Q: What does r2SCAN give for LaNpN3 (Pnma)?
A: The energy of formation is -1.56 eV/atom.

Task: estimate the r2SCAN result for Cu1 F8 H2 Rb1 (C2/m).
Answer: energy of formation -1.62 eV/atom